Simulation summary

Calculations on WTa2C3 in Immm with r²SCAN yield a modulus of rigidity (G) of 213 GPa and an E of 532 GPa.
Calculations on CuScRb2P2 in P-4m2 with r2SCAN+rVV10 yield a modulus of rigidity (G) of 20 GPa and an E of 49 GPa.
With r²SCAN, we obtain for Mo4ZrHf12Sc7N24 in C2 a modulus of rigidity (G) of 165 GPa and an E of 409 GPa.
Calculations on B3ON2F in Pnma with r2SCAN+rVV10 yield a modulus of rigidity (G) of 34 GPa and an E of 84 GPa.